Computed values

At the DFT (PBE) level, a (010)-oriented TiMoAl6 surface (C2/m) (5.7 Å thick layer) shows an average DOS within approximately ±0.2 eV of the Fermi level of 0.649 states/eV per atom.

At the DFT (PBEsol) level, Ta3B4 (Immm) shows an average DOS within approximately ±0.2 eV of the Fermi level of 0.260 states/eV per atom.

According to DFT (PBE), a (110)-oriented PtCu3 surface (Pmmm) (6.5 Å thick layer) (remark: doubtful) has an average DOS within approximately ±0.2 eV of the Fermi level of 0.386 states/eV per atom.

According to r2SCAN meta-GGA, a (001)-oriented Ta2NbSi6 surface (C222) (13.1 Å thick layer) has an average DOS within approximately ±0.2 eV of the Fermi level of 0.614 states/eV per atom.

At the DFT (PBEsol) level, rock-salt YBi (Fm-3m) shows an average DOS within approximately ±0.2 eV of the Fermi level of 0.153 states/eV per atom and a Fermi velocity averaged over the Fermi surface of 7.388 10⁵ m/s.

According to DFT (PBE), a (010)-oriented Pt2Mo-type VNi2 surface (Immm) (8.8 Å thick layer) has an average DOS within approximately ±0.2 eV of the Fermi level of 1.267 states/eV per atom.

According to DFT-LDA, a (110)-oriented Heusler MnFe2Si surface (7.8 Å thick layer) (remark: doubtful) has an average DOS within approximately ±0.2 eV of the Fermi level of 1.068 states/eV per atom, a spin polarisation in the vicinity of the Fermi level of 40.29 % and a maximum spin magnetic moment on a single atom of 2.458 μ_B.

According to optB86b-vdW, a (010)-oriented InSb surface (Pmmn) (6.1 Å thick layer) has an average DOS within approximately ±0.2 eV of the Fermi level of 0.704 states/eV per atom.